gaseous Rh(CO)2, name: dicarbonylrhodium; ωB97M-V//ωB97X-D3(BJ) (remark: not checked against measurements; unsure, as CCSD(T) disagrees); adiabatic electron affinity EA_ad: 1.82 eV; anion VDE: 2.16 eV